DFT results

* W(110) (clean surface), surface W atom (bonded to 10 W, and to O of the adsorbate; 0.3 Å above the adsorbate-free surface's top heavy atom) beside intact adsorbed O2, coverage 0.88 × 10¹⁴ cm⁻²: RPBE ΔSCF on r2SCAN+rVV10 geometries (remark: its lab check passed, but had no case like this; at best metastable, as a reacted form is lower) core-level W 4f7/2 binding energy (from the Fermi level, calibrated to one measured line) 31.54 eV, core-level W 4f7/2 binding-energy shift (relative to the substrate's own line) 0.15 eV